With DFT-LDA, we obtain for rock-salt NaCl an effective mass of electrons of 0.37 m_e.